La2CoAlO6 (R-3), substitutional Zn on the Co site (Zn_Co), substitution level 1/4
functional: DFT-HSE06
remark: doubtful: the cells may be in different spin or electronic states, so their differences needn't come from the stated change
calculated widest DOS gap near the Fermi level EF: 3.312 eV